Calculated properties

r2SCAN meta-GGA predicts that a Si dopant on a Bi site in rhombohedral AgBiCl6Li2 (No. 146) (1 of 4 replaced) has a lattice parameter a of 6.617 Å, a c-axis length of 18.00 Å, a mean dopant-site bond length (CN = 6) of 2.435 Å and an atomic volume change ΔΩ/Ω0 of -1.999 %. r2SCAN+D3(BJ)-ATM predicts that a sheet of In8Te2Se3S3 (Cm) (2 layers) has a cleavage energy of 0.23 J m-2. PBEsol+DMFT gives a neutral Sr vacancy (site 3 of 3) in Sr3CaFe4O12 (Amm2) (40-atom cell) a largest persistent d-electron local moment in the paramagnet of 3.509 Bohr magnetons and a max. instantaneous d moment of 3.705 Bohr magnetons. v2-sregTM gives a neutral Y vacancy in Mg2YBiO6 (R3) (40-atom cell) a cell spin magnetic moment of 2.99 Bohr magnetons and a maximum local spin moment of 0.585 Bohr magnetons.